{"formula": "Li4Ni3CoO8", "sg": "C2/m", "xc": "r²SCAN", "maximum local magnetic moment [μ_B]": 1.15, "saturation magnetization [T]": 0.27, "spin polarization ratio at the Fermi energy (absolute value) [%]": 100, "energy of the lowest non-ferromagnetic order relative to the ferromagnetic state [meV per magnetic atom]": 4}
{"formula": "LiBaTaSe₄", "sg": "#82", "xc": "r²SCAN", "electronic dielectric permittivity εel (r2SCAN meta-GGA)": 5.08}
{"formula": "Mn₂IrPt", "sg": "#139", "xc": "r²SCAN", "average volume per atom [Å³ per atom]": 14.1}
{"formula": "Nb₃Ni₉Al₄", "sg": "#221", "xc": "GGA-PBE", "formation enthalpy [eV per atom]": -0.40}
{"formula": "K₂Mn(BO₃)₂", "sg": "#166", "xc": "r²SCAN+rVV10", "mass density [g/cc]": 3.39, "decomposition energy (negative if stable) [meV atom⁻¹]": 59, "cohesive energy (E_coh) [eV per atom]": 5.52}
{"formula": "Ba₅Po₃F₄", "sg": "#123", "xc": "r²SCAN+rVV10", "average volume per atom [Å³ per atom]": 29.5}
{"formula": "MgCrSi₂O₆", "sg": "#15", "xc": "r²SCAN+U+rVV10", "mass density [g/cc]": 3.64, "decomposition energy (negative if stable) [meV atom⁻¹]": 45}
{"formula": "ZrNbNi₄Si₄", "sg": "#123", "xc": "r²SCAN", "mass density [g/cc]": 6.70, "decomposition energy (negative if stable) [meV atom⁻¹]": 35, "cohesive energy (E_coh) [eV per atom]": 5.65, "DOS at the Fermi level [per eV per atom]": 0.63}
{"formula": "Sr3Ga2P4", "sg": "C2/c", "xc": "HSE", "formation enthalpy [eV per atom]": -0.99}
{"formula": "CaEuRu₄P₄", "sg": "#123", "xc": "r²SCAN", "shear modulus [GPa]": 70, "Young's modulus of elasticity [GPa]": 168}
{"formula": "Li5CoNi2Si4", "sg": "P-3m1", "xc": "r²SCAN", "formation enthalpy [eV per atom]": -0.33}
{"formula": "Cu₄VCl₇", "sg": "#216", "xc": "r²SCAN+U", "shear modulus [GPa]": 5, "Young's modulus of elasticity [GPa]": 15}